At the ωB97X-D3(BJ) level, the gas-phase reaction W(OH)Cl4 + H2O → W(OH)2Cl3 + HCl shows a W-O distance (new bond in the first product) of 1.85 Å, a W-O Mayer bond order (new bond in the first product) of 1.24, a Hirshfeld charge on the W in the first product of 0.66 e, a H-Cl distance (new bond in the second product) of 1.28 Å and a H-Cl Mayer bond order (new bond in the second product) of 0.99.
At the B3LYP-D4/C-PCM level, the intermediate in the aqueous cleavage of the W-O bond of WO2(OH)-OWO2OH (a cluster model of WO3) by HF (no further explicit waters, etchant at 1 mol/L, a path on which the metal first binds the new group; at this point: with the bond whole and a new group other than water on the metal) shows a W-O distance (bond to the leaving group) of 1.942 Å, a W-F distance (new bond) of 1.920 Å and an angle between the new bond and the bond to the leaving group of 153 degrees.